First-principles data

r2SCAN gives Au3 Sn1 (Pmmn, orthorhombic) an E_form of -0.01 eV per atom.
r2SCAN+rVV10 gives Mg5(OH)10·18H2O (P1, triclinic) an E_form of -1.31 eV per atom.
r2SCAN+rVV10 predicts that As1 F6 Hg3 (P-31m, trigonal) has an E_form of -1.73 eV per atom.
HSE06 gives Br3 La3 N2 (C2/m, monoclinic) an E_form of -1.94 eV per atom.
r2SCAN+rVV10 gives Cs1 Hg1 Sb1 Te3 (Cc, monoclinic) an E_form of -0.51 eV per atom.
PBE predicts that In6 Pt2 Rh3 (P4/mmm, tetragonal) has an E_form of -0.38 eV per atom.
r2SCAN+U predicts that Na2 O10 U3 (I4/mmm, tetragonal) (without spin polarization) has an E_form of -2.88 eV per atom.
PBE gives As1 Cr2 O6 (P42/mnm, tetragonal) an E_form of -1.63 eV per atom.
r2SCAN+U+rVV10 gives NaV2F7 (Imma) an E_form of -3.13 eV per atom.
r2SCAN gives C15 LuFe2 (Fd-3m, cubic) an E_form of -0.06 eV per atom.
r2SCAN+D4 gives Si2H6Te (disilyl telluride) (Pnn2, orthorhombic) an E_form of -0.01 eV per atom.
r2SCAN gives La2 N5 Nb1 Si1 (Ima2, orthorhombic) an E_form of -1.53 eV per atom.
r2SCAN predicts that Tl4Ca3O9 (C2/m) has an E_form of -1.71 eV per atom.
r2SCAN+U predicts that NiRhF7 (Imma) has an E_form of -1.81 eV per atom.
r2SCAN+U predicts that CoF3 (cobaltic fluoride) (I41/amd, tetragonal) has an E_form of -2.10 eV per atom. Measurements on CoF3 (R-3c) find a formation enthalpy of -185 kcal/mol (298 K).
PBE gives Be2(BO3)Br (R32) an E_form of -2.31 eV per atom.
PBE gives Al1 K2 Li1 Sb2 (P-4m2, tetragonal) an E_form of -0.50 eV per atom.
r2SCAN gives B1 H4 K1 O4 (I41/a, tetragonal) an E_form of -1.64 eV per atom.
r2SCAN gives Co1 Ge1 Mg1 (Pnma, orthorhombic) an E_form of -0.19 eV per atom.
r2SCAN predicts that Tl3Cu4Te4 (I4/mmm) (no spin) has an E_form of -0.18 eV per atom.
r2SCAN+U gives SrMoO3 (C2/m) an E_form of -2.63 eV per atom. Experiment gives SrMoO3 (Pm-3m) a formation enthalpy of -306 kcal/mol (298 K).
r2SCAN predicts that Os1 Re1 Zr1 (Cmcm, orthorhombic) has an E_form of -0.44 eV per atom.
r2SCAN gives chalcopyrite AuInS2 an E_form of -0.39 eV per atom.
HSE06+D3 predicts that beta-platinic oxide has an E_form of -0.45 eV per atom. In experiments on PtO2 (phase not stated), the formation enthalpy is -133.3 kJ/mol.
r2SCAN gives SrZrF6 (Fm-3m) an E_form of -4.11 eV per atom.
r2SCAN gives Gd2 O7 Os1 (Cc, monoclinic) an E_form of -2.32 eV per atom.
r2SCAN+rVV10 predicts that Cs2 O6 Po1 Te1 (Fm-3m, cubic) has an E_form of -1.34 eV per atom.
r2SCAN+rVV10 gives Cd1 Cl4 Li2 (C2, monoclinic) an E_form of -1.79 eV per atom.
r2SCAN+rVV10 gives Rb3AgAu2Bi2 (C2/m) an E_form of -0.38 eV per atom.
HSE06 predicts that Bi2 K1 Rb1 Sn2 (P3m1, trigonal) has an E_form of -0.30 eV per atom.
r2SCAN predicts that Be1 Co3 Gd2 (R-3m, rhombohedral) has an E_form of -0.04 eV per atom.
HSEsol gives Be1 Ga2 S4 (I-42m, tetragonal) an E_form of -0.94 eV per atom.